Computed values

Task: estimate the r2SCAN+SOC result for the (100) surface of BaAg2In2 (space group P4/nmm) (4.8 Å film) (remark: doubtful: the cells may differ in a second way, such as a distortion that only some of them made, so their differences needn't come from the stated change).
Answer: WF 3.49 eV

Task: estimate the optB88-vdW result for a (100)-oriented surface of Y₃Cu₂ (space group Cmmm) (slab thickness = 4.4 Å).
Answer: WF 2.60 eV

Q: What does SOGGA give for BeZnGe₂As₄ (space group I4̄)?
A: The hole effective mass (harmonic mean over directions) is 0.123 m_e.

Q: What does r2SCAN+SOC give for Zr substituting for Ti (3-fold site) in Ti3ZnC2 (space group P63/mmc) (1 in 24) (remark: doubtful: it includes the strain energy of another functional's geometry)?
A: The substitution energy is 0.28 eV.

Q: What does HSE06 give for a (010)-oriented surface of Zr₂TiIr₂In₃ (space group Amm2) (slab thickness = 12.9 Å) (remark: doubtful: it includes the strain energy of another functional's geometry)?
A: The surface energy σ is 1.90 J m-2.

Task: estimate the HSE06 result for a substitutional lutetium impurity at the gold site in A15 Ta₃Au (sublattice concentration 1/8).
Answer: substitution energy 1.54 eV

Task: estimate the r2SCAN result for the neutral calcium self-interstitial in Ca₃Pd₂In₃Ge (space group P31m) (27-atom cell, μ_i = μ_i(pure element)).
Answer: ΔE_f 2.92 eV

Task: estimate the r2SCAN+rVV10 result for a neutral silicon-on-iridium antisite defect (site 1 of 3) in La₂Ir₃CoSi₄ (space group P4̄m2) (periodic cell with 30 atoms).
Answer: D(E) averaged from about 0.4 eV below to about 0.4 eV above E_F 0.424 states/eV per atom

Q: What does PBEsol give for a (112̄0)-oriented surface of KBaSb (space group P6₃/mmc) (slab thickness = 6.0 Å)?
A: The surface energy σ is 0.42 J m-2.

Q: What does r2SCAN give for a neutral molybdenum vacancy defect (site 1 of 3) in WMo₇ (space group R3̄m) (periodic cell with 32 atoms) (remark: doubtful)?
A: The D(E) averaged from about 0.4 eV below to about 0.4 eV above E_F is 0.561 states/eV per atom.

Task: estimate the SevenNet-l3i5 (machine-learned potential) result for a neutral antimony vacancy defect in CsKCd₂Sb₂ (space group P3̄m1) (24-atom cell, μ_i = μ_i(pure element)).
Answer: ΔE_f 1.38 eV

Task: estimate the RS-DDH result for ZrTi₂GeO₈ (space group C222).
Answer: calculated width of the largest electronic gap close to E_F 4.422 eV and calculated E_LUMO − E_HOMO 4.422 eV

Task: estimate the LDA result for the (110) surface of IrRhCoAl3 (space group P4mm) (8.3 Å film) (remark: doubtful: it includes the strain energy of another functional's geometry).
Answer: surface energy σ 2.37 J m-2

Q: What does PBEsol give for a neutral Au vacancy (8-fold site) in Mg4Au3Cu (space group R-3m) (32-atom cell, from the pure elements)?
A: The ΔE_f is 1.08 eV.

Task: estimate the PBEsol result for a neutral hafnium vacancy defect in a sheet of HfSe₃ (periodic cell with 32 atoms).
Answer: calculated E_LUMO − E_HOMO 0.000 eV

Q: What does r2SCAN give for a (100)-oriented surface of Y₃Ni₂Si₂ (space group Immm) (slab thickness = 10.0 Å)?
A: The surface energy σ is 1.59 J m-2.